Computed values

hexagonal BaFeO3, neutral Ba vacancy (VBa) (site 1 of 2), cell size N_atoms = 30; r²SCAN; mean outward shift of the defect site's first shell of neighbours: 0.016 Å; largest shift of a host atom: 0.197 Å
CaLa2Si2 [P4/mbm], Si-site Ga (GaSi), 1/12 substitution; r²SCAN; density of states within about 0.4 eV of the Fermi level: 0.516 states/eV per atom
LaTiO3 (lanthanum titanium trioxide) [R-3c]; PBEsol; density of states within about 0.4 eV of the Fermi level: 0.470 states/eV per atom
Ag3Al2Zn3 [C2/m], (010) slab, 6.9-Å-thick slab; PBEsol; computed band gap: 0.00 eV
Ca3CoO6Sc [R-3c], Co-site Zn (ZnCo), 1/4 substitution; PBEsol; net spin moment of the cell: 1 μB; largest spin moment on one atom: 0.282 μB
quaternary Heusler CoMnRhSn [F-43m], (110) slab, 8.6-Å-thick slab; PBEsol; mean distance to the nearest neighbour: 2.542 Å; distance between the film's outermost nuclei: 6.876 Å; shortest distance between two atoms: 2.441 Å
Fe5Ni2PdPt2 [Pmmm]; PBEsol (remark: without LO-TO splitting); top optical phonon: 268 cm⁻¹
Ge2STe [R3m], (11-20) surface, 4.0 Å film; PBEsol; surface energy: 0.25 J/m²
AlBGaN3 [P21], neutral Ga vacancy (VGa), 36-atom simulation cell, with respect to the elemental phases; HSE06 (remark: doubtful: it includes the strain energy of another functional's geometry); defect formation energy: 6.54 eV
Mn2Ni4Zn3 [C2/m]; HSE06; net moment: 1.06 μB per atom
CsS2Yb [P63/mmc], S-site As (AsS), 1/16 substitution; PET-OMat-S (machine-learned potential); substitution energy: 3.02 eV
YRu4P2 [P42/mnm], (001) surface, 5.6 Å film; vdW-DF2; work function: 4.25 eV
Cu2Ga2Mn2SSe5 [P1]; PET-OMat-S (machine-learned potential) (remark: not the ground state); bulk modulus: 59 GPa
In3Rh2 [P-3m1], (0001) slab, 16.4-Å-thick slab; PET-OMAD-S (machine-learned potential); surface energy: 1.10 J/m²
ZnTe [R-3m], neutral Zn vacancy, 28-atom cell, Te-rich; r²SCAN+rVV10; defect formation energy: 1.04 eV
HP3-silicon disulfide, Si-site Mn (MnSi), 1/8 substitution; MACE-MPA-0 (machine-learned potential); substitution energy: 1.48 eV
luzonite AsCu3S4, As-site Au (AuAs), 1/4 substitution; r²SCAN+SOC; density of states within about 0.4 eV of the Fermi level: 0.374 states/eV per atom
FePdTe2 [P-3m1], (11-20) slab, 8.0-Å-thick slab; r²SCAN+rVV10 (remark: doubtful: it includes the strain energy of another functional's geometry); surface energy: 0.60 J/m²
AsCaCuF [P4/nmm]; PET-MAD-S 1.6 (machine-learned potential); volume: 16.4 Å³ per atom
Al3RuTa2 [P63/mmc], neutral Ru vacancy (VRu), cell size N_atoms = 36; LDA; density of states within about 0.4 eV of the Fermi level: 0.658 states/eV per atom
CuMg4Zn [I422]; HSE06 (remark: doubtful); density of states within about 0.2 eV of the Fermi level: 0.258 states/eV per atom
AlAuLiSc [F-43m], (110) slab, 4.5-Å-thick slab; r²SCAN; ionization potential: 3.49 eV
CaCu2Pt3 [P6/mmm], neutral Cu vacancy (VCu), cell size N_atoms = 36; HSE06; density of states within about 0.4 eV of the Fermi level: 0.333 states/eV per atom
Sn2SrZn [P21/m], (010) slab, 4.5-Å-thick slab; r²SCAN+SOC (remark: doubtful); density of states within about 0.2 eV of the Fermi level: 0.551 states/eV per atom